Crystal, Symmetry, Case, Method, Remark, Result
"aminated monoclinic HfO2(001), with 3.8 bridging NH2 and 3.8 bridging OH per nm²", -, "C atom (in C5H7O2; bonded to H and 2 C) of reacted acetylacetone (enol) (split into C5H7O2 (on Hf) and H (on N)), coverage 0.95 per nm²", PBEsol ΔSCF on r²SCAN+rVV10 geometries, "its lab check passed, but had no case like this; the surface is metastable, as it has a lower form; other products may be lower", C 1s XPS peak position on a binding-energy scale zeroed at the adsorbate-free surface's vacuum level and calibrated with one measured line 289.34 eV
SiFI3* → SiFI2* + I* on the Si-terminated (10-11) surface of hexagonal MoSi2, -, -, harmonic transition-state theory on rev-vdW-DF2, this method missed its lab check on barriers, log10 of the rate constant of the forward reaction in s⁻¹ at 200 °C 7.2; log10 of the rate constant of the forward reaction in s⁻¹ at 300 °C 8.2; log10 of the rate constant of the forward reaction in s⁻¹ at 400 °C 8.8; log10 of the reactive sticking coefficient at 300 °C -3.6
OH-terminated amorphous Al2O3 (7.2 OH nm⁻²), -, "reaction GeCl4 → GeCl3* + Cl*, 1.11 nm² cell", HSE06-D3(BJ)//r²SCAN+rVV10, r2SCAN+rVV10 missed its lab check on barriers; a lower path may exist; includes a surface proton's move; one patch of a glass that a learned potential made; the saddle may be that of another motion; the slab has a lower form, activation barrier from the adsorbed state 0.91 eV
gaseous Pd(OAc), -, name: (acetato)palladium, ωB97M-V without VV10//ωB97X-D3(BJ), not checked against measurements, static electronic polarizability (αxx + αyy + αzz)/3 8.45 Å³
gaseous MnBr(CO)5⁺, -, "doublet, cation of: bromopentacarbonylmanganese", ωB97X-D3(BJ), a ground state's spin is unsure, minimum Hirshfeld spin population on a single CO ligand -0.01; Hirshfeld spin pop. per CO ligand (max) 0.02
reaction Ir(MeCp)(chd)* → Ir(cyclo[CH2CHCHCHCHCH])(MeCp)* + H* on Ir(211), -, "chd: 1,3-cyclohexadiene", optB88-vdW//rev-vdW-DF2, this method puts whole depositions too far uphill; a pose with a barely broken bond is lower, "reaction energy E_rxn, non-interacting separate adsorbates -1.18 eV"
second transition state in the aqueous cleavage of the Hf-O bond of Hf(OH)3-OSi(OH)3 (a cluster model of a silicate of Hf) by HF with H3O⁺, -, "3 further explicit waters, etchant at 1 mol/L, its parts already together, a path on which the metal first binds the new group; at this point: H transfer", B3LYP-D4/C-PCM, -, Hf(central)–O(leaving) bond length 2.210 Å; magnitude of the imaginary vibrational frequency 539 cm⁻¹
"Si0.5Ge0.5(100)-(2×1), with one F on each dimer atom", -, "etch step (*Si)SiF3 + *Ge-F → *Si + *Ge + SiF4(g) (SiF4 leaving, with a neighbour's F; once the site has reacted with 2 F2), at a site where one Si atom starts bonded to F at 1.56, F at 1.59, F at 1.60, Si at 2.34 Å, 1.22 nm² cell", transition-state theory on rev-vdW-DF2//r²SCAN+rVV10, r2SCAN+rVV10 missed its lab check on barriers; one random arrangement of the alloy, log10 of the rate constant for crossing the barrier (in s⁻¹) at 25 °C 2.1; log10 of the rate constant for crossing the barrier (in s⁻¹) at 250 °C 6.9; log10 of the rate constant for crossing the barrier (in s⁻¹) at 600 °C 9.4
pristine Mo(110), -, "band of the up-and-down vibration of H bonded to three Mo (mixed with the in-plane vibration of H bonded to three Mo; one mode per cell) at the reacting site after the step NH3 → NH2* + H* (NH3 dissociates at a bond to H), 1.1 nm² cell", r²SCAN+rVV10, the product may have lower forms, contrib. of named motion to band 66 %
2×1-reconstructed Si(100) slab with both atoms of every dimer singly H-terminated, -, "Si atom (in Cl2Si; bonded to 2 Cl, and to 2 Si of the surface) of reacted SiCl2 (inserted into a surface Si-Si bond), coverage 0.85 per nm²", r²SCAN ΔSCF on r²SCAN+rVV10 geometries, "its lab check passed, but had no case like this; other products may be lower", Si 2p3/2 XPS peak position on a binding-energy scale zeroed at the adsorbate-free surface's vacuum level and calibrated with one measured line 105.72 eV; Si 2p3/2 binding energy shift relative to the substrate peak 1.87 eV; initial-state component of the Si 2p3/2 binding energy shift with respect to the substrate line 1.37 eV; final-state component of the Si 2p3/2 CLS (referenced to the substrate line) 0.50 eV
OH-terminated amorphous SiO2 (4.1 OH nm⁻²), -, "reaction O-H* + Ru(PhEt)(Et-chd) → O-Ru(PhEt)(Et-chd·H)* (Ru(PhEt)(Et-chd) = (1-ethyl-1,4-cyclohexadiene)(ethylbenzene)ruthenium) at a full inhibitor layer of trimethoxy(propyl)silane (bound by Si(nPr)(OMe)3 + H* → SiC5H13O2* + CH4O; 2.8 per nm²), less one molecule per cell,, 1.45 nm² cell, gas at 10 Pa", transition-state theory on HSE06-D3(BJ)//r²SCAN+rVV10, "not checked against measurements; from a constrained structure, not a true saddle; one patch of a glass that a learned potential made; the product can fall back, so it assumes a further step that takes 1 s; the slab has a lower form; with estimated vibrations", "log10 of the net rate per site in s⁻¹ at 150 °C, for this reaction in the absence of competing ones -20.9; log10 of the net rate per site in s⁻¹ at 250 °C, for this reaction in the absence of competing ones -19.6; log10 of the net rate per site in s⁻¹ at 350 °C, for this reaction in the absence of competing ones -19.1"
rhombohedral Rh3Y2Ge, No. 166, r2SCAN structure, r²SCAN+SOC + Boltzmann transport with a constant mean free path, the same calculation in r2SCAN missed its lab check; so anisotropic that a polycrystal's value can lie far from the mean, "weak-field ordinary Hall coefficient at 295 K with the magnetic field along the a axis -1.51 ×10⁻¹⁰ m³/C; ordinary Hall coefficient R0 in the low-field limit (T = 295 K, H ∥ c, negative for electrons) 3.00 ×10⁻¹⁰ m³/C; ordinary ⟨RH⟩ (295 K, B → 0, orientation average) -0.011 ×10⁻¹⁰ m³/C"